With r²SCAN+rVV10, we obtain for strontium zinc bismuth antimonide (Sr2ZnBiSb) (space group P2_1/m) a solar absorptivity of the opaque material of 61 %, a visible transmittance T_vis at a film thickness of 10 nm of 30 %, a spectral width of the indefinite-permittivity range of 0.00 eV and an avg. Im ε_inter for λ from 800 to 2500 nm of 4.0.
Calculations on titanium selenide (TiSe) (space group Pnma) with r2SCAN meta-GGA yield a solar absorptivity of the opaque material of 51 %, a visible transmittance T_vis at a film thickness of 10 nm of 32 %, a spectral width of the indefinite-permittivity range of 0.00 eV and an avg. Im ε_inter for λ from 800 to 2500 nm of 30.
Calculations on Y2Sc2Si2C (space group I4/mmm) with r2SCAN meta-GGA yield a solar absorptivity of the opaque material of 53 %, a visible transmittance T_vis at a film thickness of 10 nm of 26 %, a spectral width of the indefinite-permittivity range of 0.00 eV and an avg. Im ε_inter for λ from 800 to 2500 nm of 19.
With r²SCAN+rVV10, we obtain for barium copper arsenide (BaCuAs) (space group P6_3/mmc) a solar absorptivity of the opaque material of 62 %, a visible transmittance T_vis at a film thickness of 10 nm of 31 %, a spectral width of the indefinite-permittivity range of 0.00 eV and an avg. Im ε_inter for λ from 800 to 2500 nm of 1.7.
Calculations on La4Sb2AsP (space group P2/m) with r²SCAN+rVV10 yield a solar absorptivity of the opaque material of 63 %, a visible transmittance T_vis at a film thickness of 10 nm of 47 %, a spectral width of the indefinite-permittivity range of 0.00 eV and an avg. Im ε_inter for λ from 800 to 2500 nm of 11.
Calculations on magnesium iridium arsenide (Mg4Ir7As6) (space group Im-3m) with r2SCAN meta-GGA yield a solar absorptivity of the opaque material of 53 %, a visible transmittance T_vis at a film thickness of 10 nm of 23 % and an avg. Im ε_inter for λ from 800 to 2500 nm of 17.
With r2SCAN meta-GGA, we obtain for KCuTiSeS2 (space group P21/m) a solar absorptivity of the opaque material of 69 %, a visible transmittance T_vis at a film thickness of 10 nm of 49 %, a spectral width of the indefinite-permittivity range of 0.00 eV and an avg. Im ε_inter for λ from 800 to 2500 nm of 3.0.
With r2SCAN meta-GGA, we obtain for strontium calcium tin nitride (Sr2Ca5Sn3N2) (space group Cmmm) a solar absorptivity of the opaque material of 62 %, a visible transmittance T_vis at a film thickness of 10 nm of 35 %, a spectral width of the indefinite-permittivity range of 0.00 eV and an avg. Im ε_inter for λ from 800 to 2500 nm of 7.1.
With r2SCAN meta-GGA, we obtain for PaH2Te (space group Pmmn) a solar absorptivity of the opaque material of 63 %, a visible transmittance T_vis at a film thickness of 10 nm of 38 %, a spectral width of the indefinite-permittivity range of 0.00 eV and an avg. Im ε_inter for λ from 800 to 2500 nm of 5.5.
Calculations on GdAuPb (space group F-43m) with r2SCAN meta-GGA yield a solar absorptivity of the opaque material of 48 %, a visible transmittance T_vis at a film thickness of 10 nm of 21 % and an avg. Im ε_inter for λ from 800 to 2500 nm of 19.
Calculations on Ba2ZnSn intermetallic (space group Fm-3m) with r2SCAN meta-GGA yield a solar absorptivity of the opaque material of 41 %, a visible transmittance T_vis at a film thickness of 10 nm of 22 % and an avg. Im ε_inter for λ from 800 to 2500 nm of 40.
Calculations on LiAcSi (space group P63/mmc) with r2SCAN meta-GGA yield a solar absorptivity of the opaque material of 56 %, a visible transmittance T_vis at a film thickness of 10 nm of 33 %, a spectral width of the indefinite-permittivity range of 0.00 eV and an avg. Im ε_inter for λ from 800 to 2500 nm of 16.
With r²SCAN+rVV10, we obtain for Ta2Se3 (space group C2/m) a solar absorptivity of the opaque material of 62 %, a visible transmittance T_vis at a film thickness of 10 nm of 42 %, a spectral width of the indefinite-permittivity range of 0.00 eV and an avg. Im ε_inter for λ from 800 to 2500 nm of 15.
With r²SCAN+rVV10, we obtain for zinc gallium tin antimonide (ZnGaSnSb3) (space group Imm2) a solar absorptivity of the opaque material of 57 %, a visible transmittance T_vis at a film thickness of 10 nm of 32 %, a spectral width of the indefinite-permittivity range of 0.00 eV and an avg. Im ε_inter for λ from 800 to 2500 nm of 6.6.
With r2SCAN meta-GGA, we obtain for SrMnAl3 intermetallic (space group Pm-3m) a solar absorptivity of the opaque material of 56 %, a visible transmittance T_vis at a film thickness of 10 nm of 23 % and an avg. Im ε_inter for λ from 800 to 2500 nm of 13.
Calculations on barium palladium indium arsenide (Ba2Pd6InAs) (space group R-3m) with r2SCAN meta-GGA yield a solar absorptivity of the opaque material of 48 %, a visible transmittance T_vis at a film thickness of 10 nm of 28 %, a spectral width of the indefinite-permittivity range of 0.00 eV and an avg. Im ε_inter for λ from 800 to 2500 nm of 29.